Simulation summary

Mg2CdZn2S5 (space group I-4m2) / r²SCAN / field gradient Vzz (Mg): -0.20 ×10²¹ V/m² / field gradient's asymmetry (Mg): 0.71 / quadrupole coupling size (Mg): 0.965 MHz / highest NQR line (Mg): 0.268 MHz / field gradient Vzz (Cd): -4.12 ×10²¹ V/m² / field gradient's asymmetry (Cd): 0.00